Calculated properties

- PdCu4 in I4/m: PET-OMAD-S (machine-learned potential) isotropic shear modulus μ (Hill approximation) 47.80 GPa, E_Hill 130.4 GPa, c11 212.4 GPa, c12 123.4 GPa, c13 143.9 GPa, c33 188.2 GPa
- Ca2Pd2In3, (110) film, about 8 Å thick (on the ordered crystal's own axes), with Li for the outermost Ca: r²SCAN electronic DOS in a window of about ±0.2 eV centered on the Fermi energy 0.501 states/eV per atom
- monoclinic Ta₂AlLaO₈ in Cm, monoclinic, neutral Ta vacancy defect (site 2 of 2), 48-atom cell: SCAN+rVV10 cell spin magnetic moment 1 Bohr magnetons, largest atomic spin magnetic moment 0.696 Bohr magnetons
- SnGe5 in P-3m1, neutral Ge vacancy (site 5 of 5), 36-atom cell: r²SCAN electronic DOS in a window of about ±0.4 eV centered on the Fermi energy 0.187 states/eV per atom
- orthorhombic Cu₇Ag₂ in Immm, orthorhombic: GGA-PBEsol electronic DOS in a window of about ±0.2 eV centered on the Fermi energy 0.274 states/eV per atom, isotropic shear modulus μ (Hill approximation) 36.53 GPa, E_Hill 101.3 GPa, isotropic Poisson ratio (VRH) 0.387, polycrystalline longitudinal sound velocity 4.524 km/s, polycrystalline shear wave velocity 1.943 km/s
- TiGeN2O in Cc, Si substituting for Ge, 1 in 6: MACE-MPA-0 (machine-learned potential) substitution energy E_sub -2.6 eV
- rhombohedral TaLaBa₂O₆ in R3̄, rhombohedral, Pb atom occupying a Ta lattice site, 1 in 4: MS-PBEl cell spin magnetic moment 0.999 Bohr magnetons, largest atomic spin magnetic moment 0.133 Bohr magnetons
- rhombohedral Bi₃ScS₆ in R3̄, rhombohedral: GGA-PBEsol formation enthalpy -0.8 eV atom⁻¹
- monoclinic AuCsSe₃ in C2/c, monoclinic, (001) surface plane, 14.1 Å film: PBEsol+D3(BJ) (remark: doubtful: it includes the strain energy of another functional's geometry) specific surface energy 0.3 J/m^2
- orthorhombic CuYSrS₃ in Cmcm, orthorhombic, neutral Y vacancy defect, 36-atom cell: r²SCAN calculated largest energy gap near the Fermi level 1.753 eV, calculated E_LUMO − E_HOMO 0.000 eV
- tetragonal Ag₂MgGeS₄ in I4̄, tetragonal, (100) surface plane, 14.1 Å film: HISS EA 4.4 eV
- Nb₄SiBi₂, (100) film, about 10 Å thick (on the ordered crystal's own axes), with Ti for the outermost Nb: HSE03 electronic DOS in a window of about ±0.2 eV centered on the Fermi energy 0.625 states/eV per atom
- TaMn2Ge in P4/mmm, Ga substituting for Ge, 25% Ga: WC electronic DOS in a window of about ±0.4 eV centered on the Fermi energy 0.786 states/eV per atom, spin polarization P close to the Fermi level -53.74 %, cell spin magnetic moment 4.693 Bohr magnetons, largest atomic spin magnetic moment 0.680 Bohr magnetons
- trigonal Ni₃Co₄Ir in P3m1, trigonal: HSE06 (remark: doubtful: the cells may be in different spin or electronic states, so their differences needn't come from the stated change) magnetic moment 1.4 Bohr magnetons per atom
- rhombohedral IrNiSr₃O₆ in R3̄c, rhombohedral, neutral interstitial Ir, 44-atom cell, from the pure elements: LDA (remark: doubtful: it includes the strain energy of another functional's geometry) defect formation enthalpy ΔH_f 2.5 eV
- In5S7 in C2/m: r2SCAN+SOC electronic DOS in a window of about ±0.4 eV centered on the Fermi energy 0.144 states/eV per atom